When an ordered monolayer of the amine C8H19N (R-NH2 → RNH2*, R = octyl) on clean α-Al2O3(1-102) surface (1-molecule cell, 4.11 molecules/nm²) is calculated with rev-vdW-DF2 (remark: this kind of calculation missed its lab check), the monolayer thickness (from the uncoated surface's top atom to the molecules', not counting H) is 8.6 Å. We ran rev-vdW-DF2 on an ordered monolayer of the phosphonic acid C6H7O3P (R-PO(OH)2 → RPO3H* + H*, R = phenyl, H* on a surface anion) on clean rutile SnO2(110) slab (1-molecule cell, 2.33 molecules/nm²) (remark: this kind of calculation missed its lab check; sensitive to the slab's thickness; protons moved, so the layer isn't quite the equation's product) and found that its monolayer thickness (from the uncoated surface's top atom to the molecules', not counting H) is 5.4 Å. When an ordered monolayer of the phosphonic acid C6H2F5O3P (R-PO(OH)2 → RPO3H* + ½ H2, R = pentafluorophenyl) on bare W(110) surface (2-molecule cell, 4.04 molecules/nm²) is calculated with rev-vdW-DF2 (remark: this kind of calculation missed its lab check), the monolayer thickness (from the uncoated surface's top atom to the molecules', not counting H) is 8.7 Å. We ran rev-vdW-DF2 on an ordered monolayer of the thiol C10H5F17S (R-SH → RS* + ½ H2, R = 1H,1H,2H,2H-perfluorodecyl) on adsorbate-free TiC(100) (2-molecule cell, 3.06 molecules/nm²) (remark: this kind of calculation missed its lab check) and found that its monolayer thickness (from the uncoated surface's top atom to the molecules', not counting H) is 12.7 Å. When an ordered monolayer of C6H6O (R-OH → RO* + H*, R = phenyl, H* on a surface anion) on adsorbate-free MgO(100) (2-molecule cell, 4.55 molecules/nm²) is calculated with rev-vdW-DF2 (remark: this kind of calculation missed its lab check; protons moved, so the layer isn't quite the equation's product), the monolayer thickness (from the uncoated surface's top atom to the molecules', not counting H) is 5.8 Å. We ran rev-vdW-DF2 on an ordered monolayer of the phosphonic acid C10H6F17O3P (R-PO(OH)2 → RPO3H* + H*, R = 1H,1H,2H,2H-perfluorodecyl, H* on a surface anion) on clean wurtzite ZnO(10-10) slab (2-molecule cell, 2.39 molecules/nm²) (remark: this kind of calculation missed its lab check) and found that its monolayer thickness (from the uncoated surface's top atom to the molecules', not counting H) is 11.7 Å. We ran rev-vdW-DF2 on an ordered monolayer of the carboxylic acid C12H24O2 (R-COOH → RCOO* + ½ H2, R = undecyl) on bare Au(111) surface (2-molecule cell, 5.49 molecules/nm²) (remark: this kind of calculation missed its lab check; without the herringbone reconstruction) and found that its monolayer thickness (from the uncoated surface's top atom to the molecules', not counting H) is 15.3 Å. When an ordered monolayer of the alkyne C20H38 (R-C≡CH → RCC* + ½ H2, R = octadecyl) on bare Al(111) surface (2-molecule cell, 4.15 molecules/nm²) is calculated with rev-vdW-DF2 (remark: this kind of calculation missed its lab check), the monolayer thickness (from the uncoated surface's top atom to the molecules', not counting H) is 19.5 Å. When an ordered monolayer of the alkyne C8H6 (R-C≡CH → RCC* + ½ H2, R = phenyl) on bare Cu(100) surface (2-molecule cell, 4.51 molecules/nm²) is calculated with rev-vdW-DF2 (remark: this kind of calculation missed its lab check), the monolayer thickness (from the uncoated surface's top atom to the molecules', not counting H) is 5.7 Å. We ran rev-vdW-DF2 on an ordered monolayer of the phosphonic acid C11H25O3P (R-PO(OH)2 → RPO3H* + ½ H2, R = undecyl) on bare NiAl(110) (4.33 molecules per nm², 1 per cell) (remark: this kind of calculation missed its lab check) and found that its monolayer thickness (from the uncoated surface's top atom to the molecules', not counting H) is 14.5 Å. We ran rev-vdW-DF2 on an ordered monolayer of the carboxylic acid C19H38O2 (R-COOH → RCOO* + ½ H2, R = octadecyl) on bare WC(0001), ending in W (1-molecule cell, 4.55 molecules/nm²) (remark: this kind of calculation missed its lab check; a carboxylate has bent over, and binds through its carbon too) and found that its monolayer thickness (from the uncoated surface's top atom to the molecules', not counting H) is 20.1 Å. We ran rev-vdW-DF2 on an ordered monolayer of the sulfonic acid C12H26O3S (R-SO3H → RSO3* + H*, R = dodecyl, H* on a surface anion) on clean rutile GeO2(110) slab (3-molecule cell, 4.2 molecules/nm²) (remark: this kind of calculation missed its lab check; sensitive to the slab's thickness; not every molecule is bonded to the surface) and found that its monolayer thickness (from the uncoated surface's top atom to the molecules', not counting H) is 14.3 Å.